DFT results

crystal; system; theory; remark; result
N diffusion along the coincidence interface of W(001) with TiN(001); matched at 8:9 surface cells, rotated by 45°, TiN strained by -0.2% and -0.2%; GGA-PBEsol; "the same calculation in r2SCAN missed its lab check; an idealized interface; metastable, as the host can rebuild around the defect"; energy of substitutional N relative to the lowest-energy N configuration there 1.09 eV
intergranular diffusion of N along the Σ13 (431)[-111] symmetric tilt grain boundary of bcc Mo; -; r²SCAN; this method missed its lab check; "energy of substitutional N relative to the lowest-energy N configuration there 0.70 eV; energy of interstitial N above the most favourable N configuration there 0.00 eV"